Task: estimate the DFT (PBEsol) result for titanium substituting for zirconium (13-fold site) in monoclinic Zr$_5$Ru intermetallic [C2/m, monoclinic] (1 in 30).
Answer: density of states within about 0.4 eV of the Fermi level 1.159 states/eV per atom

Q: What does HSE06 hybrid DFT give for a (0 1 0) slab of orthorhombic beryllium cadmium selenide Be$_2$CdSe$_3$ [Fdd2, orthorhombic] (17.4 Å film)?
A: The calculated smallest direct gap is 3.345 eV.

Q: What does DFT (PBEsol) give for a (1 0 0) slab of monoclinic Au$_3$Ag$_4$ intermetallic [C2/m, monoclinic] (12.3 Å film)?
A: The surface energy is 1.17 J/m².

Q: What does SCAN+rVV10 give for eulytite (Bi$_4$Si$_3$O$_{12}$)?
A: The energy of formation is -2.18 eV per atom.

Q: What does HSE06 hybrid DFT give for the (010) surface of Au3Sb2 [Ibam] (11.3 Å film)?
A: The calculated band gap is 0.00 eV.

Q: What does BEEF-vdW give for monoclinic RhAuP$_2$O$_8$ [C2/m, monoclinic]?
A: The calculated band gap is 0.00 eV.

Task: estimate the HSE06 hybrid DFT result for a (0 0 1) slab of tetragonal Au$_6$CuIn$_2$ intermetallic [P4$_2$/mnm, tetragonal] (8.0 Å film) (remark: doubtful: it includes the strain energy of another functional's geometry).
Answer: surface energy 1.01 J/m²

Task: estimate the PBEsol+SOC result for sodium substituting for titanium in baddeleyite TiO$_2$ (1 in 8).
Answer: net spin moment of the cell 1.012 μB, largest spin moment on one atom 0.526 μB and largest orbital moment on one atom, in size 0.002 μB